{"formula": "GaIn2SbAs2", "sg": "P3m1", "xc": "DFT (LDA)", "calculated gap between filled and empty levels [eV]": 0.000}
{"formula": "willemite-II trisilicon tetranitride", "sg": "I-43d", "case": "C_N, dopant: C, 6.25%", "xc": "r²SCAN0", "calculated gap between filled and empty levels [eV]": 3.778, "net spin moment of the cell [μB]": 1, "largest spin moment on one atom [μB]": 0.403}